A P atom occupying a Se lattice site in ordered Mg₀.₅Cd₀.₅Te₀.₂₅Se₀.₇₅ (C2) was studied in the study of a defect (r2SCAN+rVV10, against HSE06's band edges, with one trapped carrier's self-interaction removed), where its defect formation energy E_f (EF at midgap, most favorable chemical potentials) equals 1.13 eV and its defect formation energy at mid-gap on the lowest-energy site under the most favorable growth conditions equals 1.13 eV. Within r2SCAN+U, CaVSiO₅ (P2₁/c) is found to have an enthalpy of formation of -3.06 eV per atom. Within HSE06, as a correction to r2SCAN+rVV10, a (100)-oriented beta-BeO surface is found to have a HSE06 ionization potential of 8.25 eV and an EA (HSE06, most stable surface) of -0.87 eV. In experiments on BeO (P63mc), the electron affinity is 1.5 eV. Within r2SCAN+U, a (110)-oriented Fe₂WO₆ surface (P4₂/mnm) (on: anion) is found to have a ΔE_H* (anion site) of -1.01 eV. Within DFT (r2SCAN), BaSrSiS₄ (P2₁/c) is found to have an atomic volume of 25.2 Å^3/atom. Hf16Ti16BC31 (P4/mmm) (no spin) was studied in DFT (r2SCAN), where its enthalpy of formation equals -0.94 eV per atom. YAg₃P₂S₈ (C2/c) was studied in the study of doping limits (r2SCAN+rVV10, against HSE06's band edges), where its n-type pinning energy below the CBM equals 1.40 eV and its EF − EV at the p-type doping limit equals 0.20 eV. Zr₅TiN₆ (C2/m) was studied in DFT (PBEsol), where its computed band-gap energy equals 0.00 eV. Within DFT (r2SCAN), alpha-TeO₂ is found to have an enthalpy of formation of -1.08 eV per atom. Measurements on it find a formation enthalpy of -77.3 kcal/mol (298 K). a (001)-oriented Ru₂Pt surface (I4/mmm) was studied in the study of adsorption in HSE06 (starting from r2SCAN's structures), where its E_ads of CO (HSE06) equals -2.256 eV. Within hybrid DFT (HSE06), Mg₃MnTe₄ (P4̄m2) is found to have a computed smallest valence-to-conduction band separation at the same k-point of 3.28 eV. La4NiSi5O18 (Pm) was studied in DFT (r2SCAN), where its maximum local moment m_max equals 1.19 Bohr magnetons and its saturation magnetic polarisation Js equals 0.06 T.